SnZrBa2O6 in Fm-3m
functional: WC
remark: doubtful: it includes the strain energy of another functional's geometry
ΔH_mix relative to BaZrO3 (Pm-3m) and BaSnO3 (Pm-3m): -28.77 meV/atom